According to PBEsol ΔSCF on r²SCAN+rVV10 geometries, a surface Ni atom (bonded to H and 4 Si, and to Si of the adsorbate; 0.1 Å above the adsorbate-free surface's top heavy atom) beside reacted SiH2 (split into SiH (on Ni and Si) and H (on Ni)) on clean (010)-oriented NiSi surface (Pnma convention, b shorter than a and c) (coverage = 0.89/nm2) (remark: its lab check passed, but had no case like this; the thin slab distorts; the surface is metastable, as it has a lower form; other products may be lower) has a core-level Ni 2p3/2 binding-energy shift (relative to the substrate's own line) of -0.23 eV.